Computed values

hexagonal Co3Ta in P6_3/mmc, (10-10)-oriented surface, 8.8 Å film
functional: DFT (r2SCAN)
net moment: 0.67 μB/atom

rhombohedral CaGe2As2 in R-3m, freestanding sheet, 1 layer
functional: MS-PBEl
remark: doubtful: it includes the strain energy of another functional's geometry
energy of formation: -0.34 eV/atom

trigonal CoSrAsO6 in P312, (11-20)-oriented surface, 9.7 Å film
functional: PET-OMat-S+D3(BJ) (machine-learned potential)
surface energy: 0.80 J/m2

tetragonal PtRb2Br2I4 in I4/mmm, point defect Br_i⁰, 36-atom cell
functional: DFT (r2SCAN)
remark: doubtful
net spin moment of the cell: 1 μB
largest spin moment on one atom: 0.396 μB

monoclinic CuScSeS in Cm
functional: DFT (r2SCAN)
hole mass (harmonic mean over directions): 0.431 m_e
shear modulus (Hill average): 37.01 GPa
Young's modulus (Hill average): 96.62 GPa
energy of mixing from ScCuSe2 and ScCuS2 in the P3m1 structure: 3.820 meV/atom
Poisson's ratio (Hill average): 0.305
longitudinal speed of sound in a polycrystal: 5.301 km/s

trigonal Co2ZrP2 in P-3m1
functional: DFT (LDA)
density of states within about 0.2 eV of the Fermi level: 0.845 states/eV per atom

Heusler HfPd2Al in Fm-3m, (110) surface, 6.7 Å film
functional: DFT (r2SCAN)
surface energy: 1.57 J/m2

Ti6PdAu in Pm-3, neutral Ti vacancy, 32-atom cell, from the pure elements
functional: hybrid DFT (HSE06)
remark: doubtful: it includes the strain energy of another functional's geometry
defect formation energy: 2.59 eV

tetragonal RhLaPF in P4/nmm
functional: vdW-DF3-opt2
density of states within about 0.4 eV of the Fermi level: 0.494 states/eV per atom

tetragonal Cu2DySi2 in I4/mmm
functional: HISS
net moment: 1.01 μB/atom

BaMoO4 in P21/m, (001) surface, 14.9 Å film
functional: DFT (r2SCAN)
surface energy: 0.32 J/m2

ordered W0.5Mo0.5S1.5Se0.5, freestanding sheet
functional: optB86b-vdW
remark: doubtful
electron affinity: 4.28 eV

Ba2AuCu3As4 in C222, Zn substituting for As (site 1 of 3), 1 in 12
functional: hybrid DFT (HSE06)
substitution energy: 0.41 eV

alpha-sodium cobalt oxide, (11-20)-oriented surface, 4.3 Å film
functional: hybrid DFT (HSE06)
remark: doubtful
electron affinity: 2.90 eV

NbWS3Te in Pmm2
functional: rVV10
energy of formation: -0.80 eV/atom

Rb2NaInF6 in Fm-3m, Mn substituting for Na, 1 in 4
functional: DFT (r2SCAN)
lattice constant a: 8.675 Å
mean distance from the doped site to its 6 nearest neighbours: 2.143 Å
change in volume per atom: 0.558 %

Fr2NbSeBr5 in I4mm
functional: PET-MAD-S 1.6+D3(BJ) (machine-learned potential)
energy of formation: -1.66 eV/atom

tetragonal GaPtV in I4mm, point defect Vac_Ga⁰, 27-atom cell, from the pure elements
functional: DFT-PBEsol
defect formation energy: 1.48 eV

tetragonal RbClF in I4/mmm, (110)-oriented surface, 8.4 Å film
functional: rSCAN
calculated band gap: 3.65 eV

trigonal Sn4Ni3Pt2 in P3m1, point defect Ni_Pt⁰ (8-fold site), 36-atom cell
functional: hybrid DFT (HSE06)
density of states within about 0.4 eV of the Fermi level: 0.332 states/eV per atom

IrAgCu6 in P4/mmm
functional: DFT (r2SCAN)
lattice constant a: 3.701 Å
lattice constant c: 7.348 Å

trigonal Sn4HfSe10 in P-3m1, point defect I_Se (site 3 of 5), 1 in 30
functional: HSE06+D3(BJ)
calculated gap between filled and empty levels: 0.000 eV

PtCo2Rh, (100) surface slab, about 7 Å thick
functional: DFT (r2SCAN)
net moment: 1.36 μB/atom

monoclinic ordered WSe0.5Te1.5 in P2_1/m, freestanding sheet, 2 layers
functional: vdW-DF2
ionization energy: 4.65 eV

cubic SnFe3C in Pm-3m
functional: DFT (r2SCAN)
density of states within about 0.4 eV of the Fermi level: 0.832 states/eV per atom

Mg2VI6 in C2/m
functional: EV93
net moment: 0.33 μB/atom

NaAlSe2 in I4/mcm, (100) surface, 7.5 Å film
functional: r2SCAN+D3(BJ)-ATM
surface energy: 0.27 J/m2

tetragonal NiK3O2 in P4_12_12, point defect Co_Ni, 1 in 4
functional: AM05
net spin moment of the cell: 5 μB
largest spin moment on one atom: 1.712 μB

Cs2Sb in Pnma, neutral Cs vacancy (11-fold site), 48-atom cell, Cs-rich
functional: TM
remark: doubtful: it includes the strain energy of another functional's geometry
defect formation energy: 1.17 eV

orthorhombic ordered AgGe0.5Si0.5Te2 in Fmm2
functional: DFT-PBEsol
energy of formation: 0.02 eV/atom

monoclinic Ag5Au6Ge in C2/m
functional: DFT (r2SCAN)
density of states within about 0.4 eV of the Fermi level: 0.273 states/eV per atom

kermesite (Sb2OS2) in P-1, sheet, 2 layers
functional: HSE06+D3(BJ)
calculated smallest direct gap: 2.390 eV